r²SCAN predicts that sodium on a lattice site in Au (1/27 substitution) has a substitution energy of -0.9 eV. HSE predicts that the CaIrP(0 0 1) surface (space group P2₁3, #198) (12.3-Å-thick slab) has a density of states within about 0.2 eV of the Fermi level of 0.382 states/eV per atom. optB88-vdW predicts that neutral ruthenium on the bismuth site (site 1 of 2) in NaRuBi₂O₆ (space group R3, #146) (30-atom host supercell, chemical potentials taken from the elemental phases) (remark: doubtful: it includes the strain energy of another functional's geometry) has a formation energy of 1.4 eV. r2SCAN+rVV10 predicts that vanadium on the niobium site (site 1 of 2) in NbS₃-I (1/8 substitution) has a lattice constant a of 4.979 Å, a lattice constant b of 6.725 Å, a lattice constant c of 9.159 Å, a mean distance from the doped site to its 8 nearest neighbours of 2.479 Å and a change in volume per atom of -1.040 %. AM05 predicts that the neutral nitrogen self-interstitial in ordered In₀.₇₅Ga₀.₂₅N (space group P-4m2, #115) (32-atom host supercell, chemical potentials taken from the elemental phases) (remark: doubtful: it includes the strain energy of another functional's geometry) has a formation energy of 3.5 eV. Experiment gives La3Ni (Pnma) a formation enthalpy of -52.1 kJ/mol, or -0.135 eV/atom. AM05 gives La3Ni (space group Pnma) (remark: doubtful: it includes the strain energy of another functional's geometry) a formation energy of -0.1 eV/atom. HSE gives a (100) film of MgRuGa (about 10 Å thick (on the ordered crystal's own axes), with Zn for the outermost Ga) (remark: doubtful) a work function of 4.3 eV. r²SCAN predicts that a neutral In-on-P antisite (site 4 of 4) in In7P4As2Sb (space group Cm) (42-atom cell) (remark: doubtful: the moment doesn't fit the electron count, so bands are partly filled on this k-mesh) has a net spin moment of the cell of 1.75 μB and a largest spin moment on one atom of 0.210 μB. r2SCAN+rVV10 predicts that the RuIn₃(1 0 0) surface (space group P4₂/mnm, #136) (17.5-Å-thick slab) has a work function of 4.1 eV. r²SCAN gives neutral oxygen in an interstitial position in SrPbSe₂ (space group R-3m, #166) (28 atoms/cell) a calculated widest gap near the Fermi level of 1.765 eV and a calculated gap between filled and empty levels of 1.765 eV. GGA-PBEsol gives Sr₃InAlSi₂ (space group Imm2, #44) a density of states within about 0.2 eV of the Fermi level of 0.306 states/eV per atom, a shear modulus (Hill average) of 30.82 GPa, a Young's modulus (Hill average) of 75.10 GPa, a Poisson's ratio (Hill average) of 0.218, a longitudinal speed of sound in a polycrystal of 4.684 km/s and a transverse speed of sound in a polycrystal of 2.811 km/s. GGA-PBEsol predicts that ordered Cd₀.₈Zn₀.₂S₀.₆Se₀.₄ (space group Cm, #8) has a calculated smallest direct gap of 0.776 eV.